Computed values

crystal; symmetry; system; theory; remark; result
amorphous HfO2 with 6.7 OH per nm²; -; "surface Hf atom (bonded to 6 O, and to N of the adsorbate; 1.4 Å below the adsorbate-free surface's top heavy atom) beside intact adsorbed Zr(NMe2)4, coverage 0.84 per nm²"; HSE06 ΔSCF on r²SCAN+rVV10 geometries; "its lab check passed, but had no case like this; one small patch, and a learned potential made the glass; its calibration, in a metal, may not carry over; at best metastable, as a reacted form is lower; a bond of the surface opens; less sure for a transition metal in a compound"; core-level Hf 4f7/2 binding energy (from the vacuum level of the adsorbate-free surface, calibrated to one measured line) 21.13 eV
interstitial K atom in sp²-bonded a-BN; -; net charge +1, Fermi energy at midgap, cell average over ground-state sites; DFT-r2SCAN; "not checked against measurements; the glass is a bond-switching model; the guest binds to a flaw of the glass in some cells; the glass settled further in some cells"; "solution energy (against bulk K) -2.01 eV; solution energy (against a free K atom) -2.86 eV"
elementary step Ir(cyclo[C(CHCH3)CHCHCHCH])(COD)* → Ir(COD)* + cyclo[C(CHCH3)CHCHCHCH]* over Ir(111); -; cod: 1,5-cyclooctadiene; rev-vdW-DF2; -; "Ir-C distance in the transition state (breaking bond) 2.54 Å; magnitude of the transition state's imaginary frequency (rigid slab) 203 cm-1; net Bader charge on the adsorbate in the transition state 0.06 e; zero-point correction to the forward barrier -0.06 eV"
α-cristobalite SiO2(101) terminated by 4.9 non-geminal single silanol groups per nm²; -; reaction O-H* + HfCp(NMe2)3 → O-Hf(C5H5)(NMe2)2* + HNMe2 (first ligand exchange), cell cross-section 1.63 nm² parallel to the surface; ωB97M-V//r²SCAN+rVV10; "r2SCAN+rVV10 missed its lab check on barriers; a lower path may exist"; "activation barrier (from the adsorbed state) 0.12 eV; transition-state energy (relative to the separated reactants) -0.98 eV; reverse barrier (from the adsorbed products) 1.39 eV; overall barrier (largest rise from any state to a later one, desorption included) 0.78 eV"
c-Si; -; interstitial Ta, overall spin moment 3 μB when the defect charge is +2, 2 μB when it is +1; HISS; "the spin is unsure; such barriers missed their lab check, and real ones can be far lower"; "Marcus capture barrier (electron capture at charge +2) 2.00 eV; classical capture barrier from the configuration-coordinate curves (hole capture at charge +1) 0.48 eV; Marcus capture barrier (hole capture at charge +1) 0.44 eV"
oxygen vacancy near the Al2O3/Ge(001) interface; -; in amorphous Al2O3, 1.4 Å from interface 1 (Al2O3 on the top Ge(001) surface), site bonded to 1 Al and 1 Ge; DFT-HSE06; "one site in one model; a metastable level; includes a wider rearrangement of the stack; the carrier is trapped on other atoms nearby; not converged with the cell's size; a lower structure may be missing; this method missed its lab check"; "transition level above valence band of Ge (+2/+1) 0.36 eV; transition level below conduction band of Ge (+2/+1) 0.30 eV; transition level above valence band of amorphous Al2O3 (+2/+1) 2.64 eV; transition level below conduction band of amorphous Al2O3 (+2/+1) 2.80 eV"
unimolecular decomposition of MoOCl(NH2)(g) to MoO(NH2)(g) and Cl(g); -; -; r²SCAN-D4//ωB97X-D3(BJ); "not checked against measurements; a ground state's spin is unsure"; bond dissociation energy at 0 K 4.45 eV
the gas-phase dissociation AsOBr3 → AsBr3 + O; -; -; PBE0-D3(BJ)//ωB97X-D3(BJ); not checked against measurements; bond dissociation energy at 0 K 2.92 eV
hydroxylated α-Al2O3(0001) (15.3 bridging OH/nm²); -; "F atom (in C5HF6O2, which has no bond to the surface; bonded to C; one of 6 alike) of reacted hexafluoroacetylacetone (enol) (split into C5HF6O2 (with no bond to the surface) and H (on O)), at a coverage of 0.73/nm²"; PBEsol ΔSCF on r²SCAN+rVV10 geometries; "not checked against measurements; other products may be lower"; core-level F 1s binding-energy shift (relative to F bonded to C in gaseous Hhfac, 1.35 Å from its heavy neighbour) -1.91 eV
N2H4(ads) on F-precovered Mo(110) with an F areal density of 7.1 × 10^14 cm⁻²; -; 1.12 nm² of surface per periodic cell; rev-vdW-DF2; the layer rearranges into a higher form than its reference, and a lower one may exist; "net Bader charge on the adsorbate 0.19 e; work function change on adsorption -1.14 eV; highest harmonic wavenumber of the adsorbate 3375 cm-1"
pseudomorphic Ag on clean cubic TaN(100); -; -; rev-vdW-DF2; "the same calculation in r2SCAN+rVV10 missed its lab check on wetting; depends on the slab's thickness, as the crystal is unstable; a soft, vacancy-free slab, unlike the real crystal; the slab's layers can slide, which moves energies by 0.2 eV"; "energy per atom to add monolayer 1 from the unstrained bulk metal (negative if it wets) 0.38 eV; energy per atom to add monolayer 2 from the unstrained bulk metal 0.05 eV; change in surface energy from the first monolayer, against the bulk metal 0.63 J/m²; binding energy per atom of the first monolayer against free atoms (positive if bound) 2.39 eV"
(01-12)-oriented InF3 surface; -; ligand transfer F* + Hacac → acac* + HF, which hands acac to a top In atom (originally bonded to 6 F), simulation cell with a 1.17 nm² cross-section parallel to the surface; r²SCAN+rVV10; "not checked against measurements; the product has a lower form"; "reaction energy (from the separated reactants to the separated products) 0.32 eV; desorption energy of the gaseous product 1.15 eV"
α-Ga2O3; R-3c, #167; -; DFT-PBEsol; -; "on-site force constant of Ga (softest direction) 13.8 eV/Å²; on-site force constant of Ga (intermediate direction) 18.0 eV/Å²; on-site force constant of Ga (stiffest direction) 18.0 eV/Å²"
amorphous In-Zn oxide (In:Zn = 1:5); -; "O atom (neighbours Zn at 1.93 Å (which has 4 O), Zn at 2.00 Å (4 O), In at 2.10 Å (5 O), Zn at 2.16 Å (5 O); 2.53 Å from the defect) at an O vacancy (charge +2; the missing O was bonded to 3 In and 2 Zn; nearest metals In at 2.5 Å, In at 2.5 Å, Zn at 2.5 Å, In at 2.6 Å and Zn at 2.7 Å)"; DFT-r2SCAN; "such values missed their lab check; a learned potential made the glass"; "quadrupole coupling C_Q of ¹⁷O 2.91 MHz; field-gradient asymmetry η 0.45"
Si0.5Ge0.5(100)-2×1 capped with one F per dimer atom; -; etch step (*Ge)(*GeF)(*Si)SiF → the surface without it + SiF2(g) (SiF2 leaving, with its neighbour's F), 1.22 nm² cell, Si site starting with bonds of 1.59 Å to F, 2.36 Å to another Si, and 2.39 and 2.47 Å to Ge; r²SCAN+rVV10; "this method missed its lab check on barriers; for the first to leave a perfect terrace; one random arrangement of the alloy; the products lie above the transition state; the saddle covers only part of the step; the saddle may be that of another motion"; activation barrier (from an intermediate) 2.90 eV
gaseous ZrClBr3⁺; -; doublet, cation of: tribromochlorozirconium; ωB97X-D3(BJ); -; "Zr-Cl distance 2.263 Å; shortest Zr-Br distance (center to ligand) 2.403 Å; longest Zr-Br distance (center to ligand) 2.533 Å; smallest Br-Zr-Br angle 70 degrees; largest Br-Zr-Br angle 116 degrees; smallest Br-Zr-Cl angle 115 degrees"
shorted SrRuO3(001)/BaTiO3(001)/SrRuO3(001) MFM stack (tetragonal P4mm ferroelectric, SrO electrode termination); -; film: 21 cation layers, termination: TiO2, electrodes: SrRuO3 (cubic perovskite) strained to the film, model: abrupt single-domain; LDA on r²SCAN+rVV10 geometries; "the same calculation in r2SCAN+rVV10 missed its lab check; a band edge may be pinned at the Fermi level; includes any change in the interface's bonding"; change in the electron barrier on polarization switching (pointing away from the electrode minus toward it) 0.76 eV
non-crystalline Ga-Zn oxide of metal composition Ga:Zn = 2:1; -; "H atom (of a hydroxyl; nearest O at 0.975 and 2.47 Å; its O has Ga at 1.91 Å (which has 4 O), Ga at 2.02 Å (4 O)) at an O vacancy holding two H (charge +2; as one H on metal and a hydroxyl; the missing O was bonded to 3 Ga; nearest metals Ga at 1.6 Å, Ga at 2.0 Å, Ga at 2.7 Å, Ga at 3.4 Å and Ga at 3.4 Å)"; DFT-r2SCAN; "such values missed their lab check, which had only other elements; a learned potential made the glass; includes a lasting rearrangement of the glass"; "quadrupole coupling C_Q of ²H 0.271 MHz; field-gradient asymmetry η 0.04"
Bi-for-Ba substitution at the (100) 180° domain wall of tetragonal BaTiO3; -; under SrTiO3 epitaxial constraint on a and b, charge state +1, defect at (0, 0, 0) in paraelectric-cell coordinates, wall area per defect 65 Å²; PBEsol on r²SCAN+rVV10 geometries; "not checked against measurements; the defect partly reverses its neighbours; uncorrected for its images' field, which can attract the wall"; "binding energy to the wall (positive if they attract) 0.001 eV; size of its energy difference between the two domains 0.000 eV"
Cl interstitial in amorphous InGaZnO4 (cooling rate 3 K/ps); -; site where it relaxes to chloride at q = -1, with Cl–Zn bonds of 2.29 and 2.46 Å, Fermi level at the CBM, referenced to ½Cl2; HISS; "a learned potential made the glass; not checked against measurements; one site in one model"; formation energy (charge -1) -1.50 eV
clean (100) surface of TiN; -; "reaction Ru(tmm)(CO)3 → Ru(tmm)(CO)2* + CO* (Ru(tmm)(CO)3 = tricarbonyl(trimethylenemethane)ruthenium) at a full inhibitor layer of benzotriazole (bound by benzotriazole → C6H4N3* + ½ H2; 5.0 per nm²), less one molecule per cell,, supercell area 1.78 nm², p_gas = 10 Pa"; transition-state theory on r²SCAN+rVV10; "not checked against measurements; a higher saddle may lie on the way; from a constrained structure, not a true saddle; with estimated vibrations"; "Arrhenius activation energy of the reaction from the adsorbed state (250 °C) 2.73 eV; log10 of the prefactor of the reaction from the adsorbed state in s⁻¹ (250 °C) 11.3; log10 of the rate constant of the reaction from the adsorbed state in s⁻¹ (250 °C) -15.0; log10 of the reverse rate constant in s⁻¹ (250 °C) 1.9; log10 of the forward rate per site in s⁻¹, ignoring the reverse reaction (250 °C) -25.2"
a shorted capacitor of polar (Pca21) HfO2 (001) between Re(0001) electrodes; -; 8 cation planes thick, hcp Re strained to fit the film, abrupt single-domain model, polarization counted from cubic fluorite, at the interface that the polarization points away from; r²SCAN+rVV10; "not checked against measurements; the electrode is strained by up to 5.3%"; "distance from the film's outermost cations to the electrode's first plane 2.80 Å; buckling of the electrode's first plane 0.12 Å; Bader charge of the nearer half of the electrode 3.05 e/nm²; mean Bader charge of the film's outermost O -1.21 e; greatest height of the film's O beyond its outermost cations 1.37 Å"
non-crystalline In–Ga–Zn oxide with [In]:[Ga]:[Zn] = 1:3:6; -; "O atom (bonded to 2 Ga and 1 Zn; 3.20 Å from the defect) at interstitial H (charge -1; as H on metal; nearest metals Ga at 1.6 Å, In at 2.4 Å, Zn at 2.9 Å, Ga at 2.9 Å and Ga at 3.0 Å)"; LAK on r²SCAN geometries; "such values missed their lab check; a learned potential made the glass; usually not the lowest form at this charge"; quadrupole coupling C_Q of ¹⁷O 4.63 MHz
NH adlayer on the Ru(10-11) surface; -; 0.93 nm² of surface per periodic cell; r²SCAN+rVV10//rev-vdW-DF2; "the surface itself rearranges; a forced packing, past saturation"; mean formation energy per adsorbate (16.2 per nm², against NH3(g) and H2(g)) 0.36 eV
amorphous In-Ga-Zn oxide (In:Ga:Zn = 1:4:1); -; "Ga atom (neighbours O at 1.91, 1.94, 1.94, 1.94 and 2.03 Å; nearest metal Ga at 2.87 Å; 2.43 Å from the defect) at an O vacancy (charge +1; the missing O was bonded to 2 Ga; nearest metals Ga at 1.9 Å, Ga at 2.4 Å, Zn at 2.7 Å, Ga at 2.9 Å and Zn at 3.0 Å)"; DFT-r2SCAN; "a learned potential made the glass; this form is never the stable one in HSE06"; "net s spin on the atom (in its PAW sphere) 0.004 electrons; net p spin on the atom (in its PAW sphere) 0.005 electrons; net d spin on the atom (in its PAW sphere) 0.003 electrons"
amorphous In-Ga-Zn oxide (In:Ga:Zn = 1:2:1); -; O atom (bonded to 1 In, 2 Ga and 1 Zn at 1.85 to 2.24 Å) (the higher in coupling of 2 such), defect-free, quenched sample 1; r²SCAN with semicore states; "such values missed their lab check; a learned potential made the glass; the sign means little, as η is near 1"; quadrupole coupling C_Q of ¹⁷O 2.85 MHz
gaseous isoprene; -; name: 2-methyl-1,3-butadiene; CCSD(T)//ωB97X-D3(BJ); -; "vertical ionization energy 9.06 eV; adiabatic ionization energy 8.82 eV"
O-vacancy defect near the interface of an amorphous SiO2 film on amorphous InGaZnO4; -; layer: amorphous InGaZnO4, distance from interface 1: 3.3 Å, bonded atoms: 1 Ga + 1 In + 2 Zn; DFT-r2SCAN; "one site in one model; a metastable level in HSE06; the glass itself may hold the carrier; includes a wider rearrangement of the stack; the same calculation in HSE06 missed its lab check"; transition level above valence band of amorphous InGaZnO4 (+1/0) 1.15 eV
adsorbed CHCHCHCCH on silicon-terminated MoSi2(10-11) (hexagonal polymorph); -; -; rev-vdW-DF2; -; "shortest bond from adsorbate C to surface Si 1.87 Å; shortest bond from adsorbate C to surface Mo 2.36 Å; longest C-H bond length within the adsorbate 1.10 Å; longest C-C bond length within the adsorbate 1.53 Å"
the aqueous conversion of [TiO(C3H4O4)(H2O)4]²⁺ (distorted octahedral, singlet, ligand bound by 1 carboxyl O, protonated at carboxyl O ×2) to [Ti(C3H3O4)(OH)(H2O)3]²⁺ (octahedral, singlet, ligand bound by 2 carboxyl O, protonated at carboxyl O); -; "balanced by liquid water; ligand, in any protonation state: malonate"; r²SCAN-D4/SMD//B3LYP-D4 with no outer waters; not checked against measurements; standard Gibbs energy change at 25 °C -1.8 kJ/mol
reaction Si(SiH3)F(g) + e⁻ → Si(SiH3)(g) + F⁻(g); -; -; PBE0-D3(BJ)//ωB97X-D3(BJ); not checked against measurements; thermochemical threshold energy at 0 K 2.55 eV
non-crystalline In–Ga–Zn oxide with [In]:[Ga]:[Zn] = 4:2:3; -; "O atom (bonded to 2 In, 1 Ga and 1 Zn; to 2 In, 2 Ga and 1 Zn without the defect; 2.37 Å from the defect) at an O vacancy (charge +2; the missing O was bonded to 2 In and 1 Ga; nearest metals In at 2.3 Å, In at 2.3 Å, Ga at 2.4 Å, Zn at 2.6 Å and Zn at 3.4 Å)"; DFT-r2SCAN; "such values missed their lab check; a learned potential made the glass"; "quadrupole coupling C_Q of ¹⁷O -3.14 MHz; field-gradient asymmetry η 0.62"